Simulation summary

rutile TiO2 ((100) film strained 25% of the way to the lattice of IrO2, space group P42nm, the ideal rutile cell's axes) was studied in DFT (PBEsol) (remark: not checked against measurements; functionals disagree on whether it's polar; the cell is polar, so this may be a frozen ferroelectric's response; undoped rutile TiO2 comes out much too soft), where its ionic polarization calculated from formal charges equals 18.6 μC/cm2.